Computed values

When the etch reaction ZnCl2(s) + en(g) → ZnCl2(en)(g) (en = ethylenediamine) of ZnCl₂ bulk (Pna21) is calculated with r2SCAN+rVV10, the overall ΔE per removed atom is -0.19 eV.

When ZrO₂ with the monoclinic P21/c structure, Sb acceptors on 6.25% of the cation sublattice, O-site vacancies (1.56%) providing charge compensation (zero stress, one Zr₃₀Sb₂O₆₃ special quasirandom structure (SQS)) is calculated with r2SCAN+rVV10, the average Born effective charge of Sb is 4.41 e, the average Born effective charge of Zr is 5.32 e and the average Born effective charge of O is -2.67 e.